compound, symmetry, system, method, volume [Å³/atom]
In4PO4I, C2/m, +2% uniaxial strain along [100], DFT-PBEsol, 19
W4S7Se, Pm, -1% uniaxial strain along [010], PET-MAD-S 1.6+D3(BJ) (machine-learned potential), 18